Calculated properties

Formula, System, Functional, Remark, Result
second saddle point for aqueous scission of the Si-N bond in Si(NHSiH₃)(NH₂)₂-NH₂ by HF in the presence of HCl (silicon nitride cluster model), "3 further explicit waters, etchant at 1 mol/L, its parts already together, associative path; at this point: 2 H transfers", ωB97M-V/SMD//B3LYP-D4, -, Si-N Wiberg bond order (bond to the leaving group) 0.87; intrinsic atomic orbital charge on the central Si 1.73 e; intrinsic atomic orbital charge on the leaving N -1.03 e
cation-codoped polar orthorhombic ZrO₂ containing Si (3.12% of cation sites) and Sn (3.12% of cation sites), "unstressed, disorder represented by a single Zr₃₀SiSnO₆₄ quasirandom cell", PBEsol, -, mean static permittivity (at fixed strain) 28.1; static permittivity along the long axis a (at fixed strain) 22.6; static permittivity along b (at fixed strain) 31.1; static permittivity along the polar axis c (at fixed strain) 30.4
dissociation of adsorbed Si₂H₆ into 2 adsorbed SiH₃ on Mo(110) at a Br precoverage of 3.6 nm⁻², surface cell area 1.12 nm², optB88-vdW//rev-vdW-DF2, "the same calculation in rev-vdW-DF2 missed its lab check on clean surfaces' barriers; an adsorbate has partly split; it may split as it lands; the barrier may be far too high, as the path may not begin at the reactant's lowest pose; only an estimate, as no saddle converged", activation barrier from the adsorbed reactant 0.38 eV
alpha-cristobalite SiO₂ (101) surface carrying 4.9 × 10¹⁴ single silanols/cm², "band of the Si-O stretch of O bonded to Si and Ta (mixed with the motion of the slab's own bonds; one mode per cell) at the reacting site before the step Ta-O-H* + HfCl4 → Ta-O-HfCl3* + HCl (earlier: TaCl5 binds at O-H and loses Cl as HCl, then H2O replaces the grafted group's Cl with OH, releasing HCl (four times)), cell area 1.6 nm²", PBEsol, -, mean length of the stretching bonds 1.618 Å